Calculated properties

We ran PBEsol on cubic GaFeGe (space group F-43m, #216) and found that its DOS near E_F (about ±0.2 eV) is 0.836 states/eV per atom, its mean magnitude of the group velocity on the Fermi surface is 4.256 10⁵ m/s, its Hill-averaged shear modulus G_H is 41.62 GPa, its polycrystalline Young's modulus (Hill) is 113.6 GPa, its single-crystal elastic constant C11 is 185.7 GPa and its single-crystal elastic constant C12 is 116.6 GPa.
When monoclinic PbSiGe2 (space group C2/m, #12) (+1% [010] uniaxial strain) is calculated with optPBE-vdW, the DOS near E_F (about ±0.2 eV) is 0.076 states/eV per atom.
When NaCl-type InP is calculated with revTPSS, the DOS near E_F (about ±0.2 eV) is 0.526 states/eV per atom and the mean magnitude of the group velocity on the Fermi surface is 7.185 10⁵ m/s.
We ran r2SCAN on AuSn (space group P21/m) and found that its DOS near E_F (about ±0.2 eV) is 0.396 states/eV per atom, its mean magnitude of the group velocity on the Fermi surface is 10.56 10⁵ m/s, its free-carrier plasma energy averaged over all directions is 8.460 eV and its bulk resistivity × MFP, directional mean is 8.786 10⁻¹⁶ Ω m².
When cubic Ga2MnV (space group F-43m, #216) is calculated with rSCAN (remark: doubtful: a missing or small moment may come from starting with too little spin, or none), the DOS near E_F (about ±0.2 eV) is 0.155 states/eV per atom.
We ran LDA on trigonal Zr3S5Te (space group P3m1, #156) and found that its DOS near E_F (about ±0.2 eV) is 0.211 states/eV per atom.
When tetragonal AlIr2HfY (space group I-4m2, #119) is calculated with AM05, the DOS near E_F (about ±0.2 eV) is 0.674 states/eV per atom.
We ran GAM on tetragonal NiRh2V (space group P4/mmm, #123) (in the TiRh2Ni lattice) and found that its DOS near E_F (about ±0.2 eV) is 1.094 states/eV per atom, its mean magnitude of the group velocity on the Fermi surface is 2.295 10⁵ m/s and its maximum local spin moment is 0.000 Bohr magnetons.
When orthorhombic Ni2W (space group Immm, #71) (ε_biax = +2% in the (001) plane) is calculated with r2SCAN, the DOS near E_F (about ±0.2 eV) is 0.581 states/eV per atom, the mean magnitude of the group velocity on the Fermi surface is 4.401 10⁵ m/s, the strain energy is 15.39 meV atom⁻¹ and the mean in-plane stress σ_∥ (positive = tensile) is 9.877 GPa.
We ran LDA on orthorhombic Al5Ta (space group Amm2, #38) and found that its DOS near E_F (about ±0.2 eV) is 0.359 states/eV per atom.
When rhombohedral CuSrGe2 (space group R-3m, #166) is calculated with HISS+SOC, the DOS near E_F (about ±0.2 eV) is 0.238 states/eV per atom and the mean magnitude of the group velocity on the Fermi surface is 8.682 10⁵ m/s.
When tetragonal InLaN (space group P4/nmm, #129) is calculated with r2SCAN (remark: doubtful), the DOS near E_F (about ±0.2 eV) is 0.727 states/eV per atom.
We ran r2SCAN+SOC on trigonal Cu2ZrLaSb2 (space group P-3m1, #164) (remark: doubtful: the average over energy may be far from the value at the Fermi level itself, and can even change the other way) and found that its DOS near E_F (about ±0.2 eV) is 0.416 states/eV per atom.
When rhombohedral MoW4Ta2 (space group R-3m, #166) (uniaxial ε_[0001] = +1.6%, ε_⊥ = 0) is calculated with r2SCAN, the DOS near E_F (about ±0.2 eV) is 0.353 states/eV per atom, the strain energy is 4.741 meV atom⁻¹ and the σ (uniaxial, tension positive) is 5.723 GPa.
We ran PBEsol on tetragonal Zn2Ga2Mg (space group I4/mmm, #139) and found that its DOS near E_F (about ±0.2 eV) is 0.276 states/eV per atom.
We ran r2SCAN+D3(BJ) on Hf4N2AsTe (space group P-6m2) and found that its DOS near E_F (about ±0.2 eV) is 0.367 states/eV per atom.